First-principles data

GGA-PBEsol predicts that PdCu₂Sn₂ (space group P6̄m2, hexagonal) has a density of electronic states g(E) within roughly 0.2 eV on either side of the Fermi level of 0.281 states/eV per atom, a shear modulus (VRH average) of 31.46 GPa, a Hill-averaged Young's modulus of 86.26 GPa, a C11 of 158.1 GPa, a C12 of 114.1 GPa and a C13 of 57.76 GPa.
r²SCAN gives the (101̄0) Hf₆VAs₂ surface (space group P6̄2m, hexagonal) (19.1 Å slab) a density of electronic states g(E) within roughly 0.2 eV on either side of the Fermi level of 0.826 states/eV per atom.
GGA-PBEsol gives the (010) surface of Ti4Fe2As3 (space group Amm2) (11.1 Å film) a density of electronic states g(E) within roughly 0.2 eV on either side of the Fermi level of 0.901 states/eV per atom, a near-EF spin polarization of -22.73 % and a largest local spin magnetic moment μ_spin of 2.342 Bohr magnetons.
HSE predicts that the (101̄0) Nb₄V₂C₃ surface (space group P31m, trigonal) (9.1 Å slab) has a density of electronic states g(E) within roughly 0.2 eV on either side of the Fermi level of 0.380 states/eV per atom.
r²SCAN predicts that a (10-10) film of Hf3RhCo2Al3 (about 12 Å thick (on the ordered crystal's own axes), with Zr for the outermost Hf) has a density of electronic states g(E) within roughly 0.2 eV on either side of the Fermi level of 0.727 states/eV per atom.
HSE gives the (101̄0) Mg₃Y₃Pt₂Al surface (space group P6̄2m, hexagonal) (6.4 Å slab) (remark: doubtful) a density of electronic states g(E) within roughly 0.2 eV on either side of the Fermi level of 0.553 states/eV per atom.
GGA-PBEsol gives the (100) HfTaC₂ surface (space group P4/nmm, tetragonal) (8.0 Å slab) a density of electronic states g(E) within roughly 0.2 eV on either side of the Fermi level of 0.320 states/eV per atom.
GGA-PBEsol gives Ba2AgO4 (space group I4/mmm) a density of electronic states g(E) within roughly 0.2 eV on either side of the Fermi level of 0.231 states/eV per atom.
GGA-PBEsol predicts that a (110) film of Fe5CoNi4 (about 8 Å thick ({310} on the underlying tetragonal axes), with Pd for the outermost Fe) has a density of electronic states g(E) within roughly 0.2 eV on either side of the Fermi level of 0.938 states/eV per atom, a near-EF spin polarization of -59.50 % and a largest local spin magnetic moment μ_spin of 2.897 Bohr magnetons.
BLYP gives the (100) HfRuSi surface (space group Pnma, orthorhombic) (9.5 Å slab) a density of electronic states g(E) within roughly 0.2 eV on either side of the Fermi level of 0.770 states/eV per atom.
GGA-PBEsol predicts that the (110) VMnFeGa surface (space group F4̄3m, cubic) (4.0 Å slab) (remark: doubtful) has a density of electronic states g(E) within roughly 0.2 eV on either side of the Fermi level of 0.814 states/eV per atom, a near-EF spin polarization of -47.40 % and a largest local spin magnetic moment μ_spin of 2.360 Bohr magnetons.
HSE predicts that the (110) LaYGa₂ surface (space group P4/mmm, tetragonal) (10.2 Å slab) has a density of electronic states g(E) within roughly 0.2 eV on either side of the Fermi level of 0.491 states/eV per atom.
HSE03 predicts that the (101) TiPd₃Zn₂ surface (space group P4/mmm, tetragonal) (11.0 Å slab) has a density of electronic states g(E) within roughly 0.2 eV on either side of the Fermi level of 0.354 states/eV per atom, a near-EF spin polarization of 23.47 % and a largest local spin magnetic moment μ_spin of 1.010 Bohr magnetons.
HSE06+D3(BJ) gives a two-dimensional crystal of Ni₂TeSe₃ (space group R3̄m, rhombohedral) (2-layer stack) a density of electronic states g(E) within roughly 0.2 eV on either side of the Fermi level of 0.344 states/eV per atom.
r²SCAN gives the (110) Y₂CuO₄ surface (space group Cmce, orthorhombic) (7.4 Å slab) a density of electronic states g(E) within roughly 0.2 eV on either side of the Fermi level of 0.209 states/eV per atom.
r²SCAN predicts that the (11-20) surface of SrMgAuAg (space group R3m) (7.0 Å film) (remark: doubtful) has a density of electronic states g(E) within roughly 0.2 eV on either side of the Fermi level of 0.435 states/eV per atom.